Computed values

Formula & Case & Method & Result \\
\hline
aqueous [Nb(O2)2(OH)(H2O)3] & distorted dodecahedral, singlet, ligand bound by 4 O; ligand, in any protonation state: peroxide & ωB97M-V/SMD//B3LYP-D4 with no outer waters & HOMO energy -9.027 eV; LUMO energy (may be a diffuse state) 0.669 eV; continuum solvation energy -216.7 kJ/mol; dipole moment 14.76 D \\
[Cr(C$_{2}$H$_{8}$N$_{2}$)(H$_{2}$O)$_{4}$]³⁺(aq) & octahedral, quartet, ligand bound by 2 amine N; ligand, in any protonation state: ethylenediamine & ωB97M-V/SMD//B3LYP-D4 with no outer waters & HOMO energy -11.980 eV; LUMO energy (may be a diffuse state) -0.219 eV; continuum solvation energy -1864.9 kJ/mol; dipole moment (about the center of mass) 6.40 D \\